DFT (LDA) run on Zr5Zn (P-62m) finished: D(E) averaged from about 0.2 eV below to about 0.2 eV above E_F = 1.016 states/eV per atom
rVV10 run on KVOBr₃Cl (P1) finished: K_0 = 18 GPa
EAM (force field) run on TaPt (P4/nmm) (remark: doubtful: it relaxed to a cell whose proportions differ from the given one's by over 8%) finished: polycrystalline shear modulus in the Voigt-Reuss-Hill approximation = 44.74 GPa, Hill-averaged Young's modulus = 124.5 GPa, E − E(P4/mmm) = -106.8 meV per atom, Hill-averaged Poisson ratio = 0.392
DFT-HSE06 run on Zn2HgPI3 (Pm) finished: average electron effective mass = 0.21 m₀